{"compound": "CaFeO2", "space_group": "P-421m", "method": "r2SCAN+U", "remark": "without LO-TO splitting", "highest-frequency Γ mode without LO–TO splitting [cm⁻¹]": 646}
{"compound": "LaAsTe", "space_group": "Pnma", "system": "electrons", "method": "r2SCAN + SOC", "remark": "The undoped crystal's own electrons and holes change the coefficient by 10 μV/K or more up to 10¹⁸ per cm³ at 300 K, up to 10¹⁹ at 600 K and up to 10²⁰ at 900 K, and the second set's often at heavier doping and lower temperature too. Those values hang on the gap, and on giving electrons and holes the same relaxation time. r2SCAN usually makes a gap too narrow. HSE06 gives these bands a gap of 0.39 eV", "Seebeck coefficient (1e+18 cm⁻³ doping, 900 K) [μV K⁻¹]": -10, "Seebeck coefficient (1e+19 cm⁻³ doping, 900 K) [μV K⁻¹]": -52, "Seebeck coefficient (1e+20 cm⁻³ doping, 900 K) [μV K⁻¹]": -173, "Seebeck coefficient (1e+21 cm⁻³ doping, 900 K) [μV K⁻¹]": -85}
{"compound": "Mg6CrN5", "space_group": "P63/mcm", "method": "HSE", "high-frequency dielectric constant": 5.30, "optical refractive index": 2.30, "optical birefringence": 0.000, "optical reflectivity at photon energies below E_g": 0.155, "electronic contribution to the polarizability [Å³ per formula unit]": 20.8}
{"compound": "iron(II) selenate (FeSeO₄)", "space_group": "#63", "method": "r2SCAN+U and HSE06", "vibrational frequency with the highest IR intensity [cm⁻¹]": 772, "band strength A of the most intense IR absorption [km/mol]": 669, "total infrared intensity [km/mol]": 2859, "highest infrared-active longitudinal optical mode frequency [cm⁻¹]": 943}